Compound, Case, Functional, Remark, d(O–H) [Å], d(O–Si) [Å], Hydrogen-bond distance to the H of the donor O–H group [Å], d(H···O) of the donated H-bond [Å], Height relative to the topmost heavy atom of the surface before adsorption [Å]
amorphous SiO2 surface at a coverage of 4.1 OH per nm², "O atom (in H3OSi; bonded to H and Si; accepting an H bond from O, donating an H bond to O) of the adsorbed product of the step O-SiH2I* + H2O → O-SiH2(OH)* + HI (earlier: SiH2I2 binds at O-H and loses I as HI), coverage 0.69 per nm²", r²SCAN+rVV10, "one small patch, and a learned potential made the glass; the surface is metastable, as it has a lower form; the product may have lower forms", 0.98, 1.64, 1.76, 1.78, 0.6